First-principles data

When the Cu_{Y} defect in monoclinic YCuSe2 (yttrium copper selenide) (C2/m) (at the chemical potential limit most favorable to the defect) is calculated with r²SCAN with HSE06 band edges (remark: further charges may be stable), the defect formation energy at the valence band maximum (q = -1) is 1.69 eV and the defect formation energy at the valence band maximum (q = -2) is 2.38 eV.

When the (10-11) surface of Ba5Bi3 (P63/mcm) (ending in Bi over half a plane of Ba and Ba, from the bulk band edges) is calculated with HSE06 hybrid DFT, the ionization potential (IP) is 3.1 eV.

When Al vacancy in GaAl2N3 (Cc) (site 4a at 0 0.25 0.5) is calculated with HSE06 hybrid DFT, the ε(2-/3-) − E_v is 3.10 eV and the E_c − ε(2-/3-) is 1.46 eV.

We ran HSE06 hybrid DFT on Si_{C}–As_{C} in diamond (C) and found that its metastable ε(+/0) − E_v is 4.86 eV, its metastable donor ionization energy (+/0) is 0.44 eV, its metastable acceptor ionization energy (0/-) is 4.22 eV and its metastable E_c − ε(0/-) is 1.09 eV.

When the O_{S} defect in tetragonal Al2S3 (aluminum sulfide) (I41/amd) (16h site at (0, 0.01, 0.08), under the most favorable growth conditions for the defect) is calculated with r²SCAN with HSE06 band edges, the defect formation enthalpy with the Fermi energy at midgap is 0.87 eV.

When the (101) surface of YFe6Ga6 (Immm) (ending in Ga over Ga and 4 Fe) is calculated with r2SCAN meta-GGA, the work function is 4.4 eV.

We ran r2SCAN meta-GGA on As on N's site next to interstitial F in wurtzite GaN (P63mc) (remark: the host may rearrange around As_N–F_i(+1); As_N–F_i can rearrange into a lower defect) and found that its metastable ε(2+/+) − E_v is -0.09 eV and its metastable ε(+/0) − E_v is 0.97 eV.

We ran r²SCAN+rVV10 on SrZnSbO (P3m1) and found that its NN Zn–O separation is 1.88 Å, its NN Sr–O separation is 2.40 Å and its NN Zn–Sb separation is 2.67 Å.

We ran r²SCAN+rVV10 with HSE06 band edges on the Ba_{Cs} defect in orthorhombic CsErCdTe3 (cesium erbium cadmium telluride) (Cmcm) (at the chemical potential limit most favorable to the defect) and found that its defect formation enthalpy with the Fermi energy at midgap is 0.72 eV.

We ran r2SCAN meta-GGA on the (101) surface of tetragonal BaZn2P2 (barium zinc phosphide) (I4/mmm) (half a layer of Ba termination above Zn) and found that its specific surface energy is 0.7 J/m^2.

When the (010) surface of orthorhombic TaPtTe5 (tantalum platinum telluride) (Cmcm) (Te termination above 2 Te) is calculated with r²SCAN+rVV10, the specific surface energy is 0.2 J/m^2.

When Li on Ga's site next to interstitial Li in β-Ga2O3 (C2/m) is calculated with HSE06 hybrid DFT, the pairing energy (> 0 is attractive) for Fermi level in the middle of the gap is 1.77 eV, the pairing energy (> 0 is attractive) for Fermi level at the conduction band minimum is 1.77 eV and the pairing energy (> 0 is attractive) for neutral pair from neutral constituents is 4.01 eV.

When the (01-12) surface of rhombohedral LiSr3RuO6 (lithium strontium ruthenium oxide) (R-3c) (half a layer of LiSr termination above O) is calculated with r2SCAN meta-GGA, the half the trace of the surface stress tensor (tensile positive) is 0.2 N/m.

When the C_{Al} defect in hexagonal Al5C3N (P63/mmc) (Wyckoff 4f, x = 1/3, y = 2/3, z = 0.05, chemical potentials most favourable to this defect) is calculated with r²SCAN with HSE06 band edges (remark: further charges may be stable), the defect formation enthalpy with the Fermi energy at midgap is 2.81 eV.

When the (103) surface of SrCu2Ga5 (Immm) (ending in Cu over 2 Ga) is calculated with r2SCAN meta-GGA, the half the trace of the surface stress tensor (tensile positive) is 1.3 N/m.

We ran r²SCAN with HSE06 band edges on the La_{Y} defect in monoclinic LaY7O12 (lanthanum yttrium oxide) (C2/c) (Wyckoff site 8f, x = 0.22, y = 0.25, z = 0.72, optimal growth conditions for forming this defect) and found that its defect formation enthalpy with the Fermi energy at midgap is 0.18 eV.

When the Li_{i} defect in rhombohedral BeS (beryllium sulfide) (R3m) (at the chemical potential limit most favorable to the defect) is calculated with r²SCAN with HSE06 band edges, the defect formation energy at the valence band maximum (q = +1) is -1.21 eV and the defect formation energy at the valence band maximum (q = 0) is 2.75 eV.

When the (100) surface of monoclinic Na2VO(P2O7) (P21/c) (O (out of NaO) termination above Na (out of NaO) and OP, from the bulk band edges) is calculated with HSE06 hybrid DFT, the electron affinity χ is 3.5 eV.

We ran r²SCAN with HSE06 band edges on the La_{Ca} defect in larnite (Ca2SiO4) (4e (0.02, 0.0, 0.3), under optimal growth conditions for forming this defect) (remark: further charges may be stable) and found that its defect formation enthalpy with the Fermi energy at midgap is -0.45 eV.

We ran HSE06 hybrid DFT on the W_{Al} defect in α-Al2O3 (R-3c) and found that its ε(-/3-) − E_v is 7.80 eV and its E_c − ε(-/3-) is 0.29 eV.

When monoclinic IrPSeS3 (C2/m) is calculated with r²SCAN+rVV10, the ΔE_f is -0.4 eV atom⁻¹.

We ran r2SCAN meta-GGA on a dilute Ga impurity in Fe3C-type Pd3Si (remark: it replaces Si) and found that its ΔH_soln (at solute saturation) is 0.09 eV and its volume change is 1.8 Å³ per solute atom.

When the Fe_Pd–Pd_Fe double antisite in orthorhombic intermetallic Fe2Pd7 (Fmmm) (charge: 0) is calculated with r2SCAN meta-GGA, the E_f (close antisite pair) is 0.30 eV.

When the (100) surface of half-Heusler TiIrSb (Ir termination above TiSb, from the bulk band edges) is calculated with r2SCAN meta-GGA, the ionization potential (IP) is 4.9 eV.

We ran r²SCAN+rVV10 on the (100) surface of monoclinic As2TeSe2 (C2/m) (Te termination above As) and found that its calculated surface bandgap E_g is 0.72 eV.

When V_{O}–V_{O} in hafnon (HfSiO4) is calculated with HSE06 hybrid DFT (remark: some electrons of v_O(-3) may be the host's own), the pairing energy (> 0 is attractive) for Fermi level at the conduction band minimum is -1.23 eV.

When the (10-1) surface of triclinic AgTiF6 (silver titanium fluoride) (P-1) (half a layer of Ag termination above F) is calculated with r2SCAN meta-GGA, the specific surface energy is 0.3 J/m^2.

When the (0001) surface of NbMn2 (P63/mmc) (ending in 3 Mn over Nb) is calculated with r2SCAN meta-GGA, the work function is 4.2 eV.

When the Mg_{i} defect in rhombohedral ordered Mg0.5Hg0.5O (R-3m) (at the chemical potentials of the host's decomposition phases) is calculated with r²SCAN with HSE06 band edges, the defect formation energy at the valence band maximum (q = +2) is 0.94 eV.

We ran r2SCAN meta-GGA on a dilute Ga impurity in hexagonal Zr2Fe3Si (zirconium iron silicide) (P63/mmc) (remark: it replaces Si) and found that its ΔH_soln (at solute saturation) is 0.13 eV and its volume change is 2.7 Å³ per solute atom.

We ran r²SCAN with HSE06 band edges on the V_{O} defect in monoclinic Sr8PtSi2O14 (C2) (multiplicity 4, Wyckoff letter c, fractional position 0.04, 0.5, 0.76) (remark: further charges may be stable) and found that its no. of unpaired e⁻ (charge +1) is 1 and its no. of unpaired e⁻ (charge 0) is 0.00.

We ran HSE06 hybrid DFT on the (001) surface of tetragonal BaDy2PdO5 (barium dysprosium palladium oxide) (P4/mbm) (half a layer of O termination above Dy2O, from the bulk band edges) (remark: 4f levels left out) and found that its electron affinity χ is 3.1 eV.